DFT results

| Crystal | Space group | System | Method | Result |
|---|---|---|---|---|
| Au₄CuPd₃ | Cmmm | - | HSE06 | density of states within about 0.4 eV of the Fermi level 0.272 states/eV per atom |
| CuNi₄Pt₅ | P4/mmm | (110) facet, t_film = 3.8 Å | r2SCAN | density of states within about 0.2 eV of the Fermi level 0.939 states/eV per atom; spin polarisation near the Fermi level -59.63 %; largest spin moment on one atom 1.116 μB |
| NiS₆Ta₃ | P6₃22 | neutral Ni antisite on the S site (Ni_S), 40-atom cell, μi = μi(pure element) | PBEsol | defect formation energy 2.96 eV |
| L12 InPt₃ | - | Bi-for-Pt substitution (Bi_Pt), dopant: Bi, 8.33% | TM | density of states within about 0.4 eV of the Fermi level 0.370 states/eV per atom |